r²SCAN+rVV10 predicts that a surface Ru atom (bonded to 6 Al and 4 Ru, and to 2 C of the adsorbate; 0.2 Å above the adsorbate-free surface's top heavy atom; one of 2 alike) beside reacted Cr(CO)6 (split into C5CrO5 (on Al and Ru) and CO (on Al and Ru)) on RuAl(110) (clean surface) (adsorbed at a surface density of 1.00 × 10¹⁴ per cm²) (remark: other products may be lower) has a minimum Ru–Al bond length of 2.58 Å, a d_max(Ru–Al) of 2.74 Å, a shortest Ru–Ru bond length of 2.93 Å, a max. Ru-Ru bond distance of 3.12 Å, a smallest r(Ru–C) to the adsorbed species of 2.10 Å and a Ru-C bond length to adsorbate (max) of 2.21 Å.